Calculated properties

harmonic transition-state theory on rev-vdW-DF2 predicts that the reaction Ru(dmbd)(CO)3* → Ru(CH3C(CH)C(CH2)CH3)(CO)3* + H* on Ru(10-15) precovered with 11.8 H per nm² (1.69 nm² cell, dmbd: 2,3-dimethylbutadiene) (remark: this method missed its lab check on clean surfaces' barriers; may be too fast, as any rise to the separated fragments isn't counted) has a log10 of the reaction probability per collision from the gas (300 °C, if the layer doesn't block it) of 0.0.
harmonic transition-state theory on rev-vdW-DF2 predicts that the reaction HCOOH* → HCOO* + H* on Ir(111) precovered with 2.9 CH2CHCH2 per nm² (1.03 nm² cell) (remark: this method missed its lab check on clean surfaces' barriers; any barrier to entering the layer is left out) has a log10 of the reaction probability per collision from the gas (300 °C, if the layer doesn't block it) of 0.0.
harmonic transition-state theory on RPBE//rev-vdW-DF2 gives N2H4* dissociation to NH2NH* + H* on CH2CHCHCH2/Mo(110) with 1.8 CH2CHCHCH2 species/nm² (cell cross-section 1.12 nm^2) (remark: the layer has a lower arrangement that the search missed; any barrier to entering the layer is left out) a log10 of the reaction probability per collision from the gas (300 °C, if the layer doesn't block it) of -3.3.
harmonic transition-state theory on rev-vdW-DF2 predicts that the reaction Rh(C2H4)2(Cp)* → Rh(cyclo[CCHCHCHCH])(C2H4)2* + H* on Rh(111) precovered with 7.6 CO per nm² (cell cross-section 1.57 nm^2) (remark: this method missed its lab check on clean surfaces' barriers; any barrier to entering the layer is left out; may be too fast, as any rise to the separated fragments isn't counted) has a log10 of the reaction probability per collision from the gas (300 °C, if the layer doesn't block it) of 0.0.